crystal & space group & theory & anharmonicity σ at 300 K by SCPH in a potential corrected to r2SCAN+rVV10 \\
\hline
vacancy-ordered double perovskite Rb2PdBr6 & Fm-3m & self-consistent phonons (a learned potential corrected by r²SCAN+rVV10, on DFT's structure as the potential relaxed it when warm) & 0.25 \\
AgTe3I & #53 & self-consistent phonons (a learned potential corrected by r²SCAN+rVV10, on DFT's structure as the potential relaxed it when warm) & 0.31 \\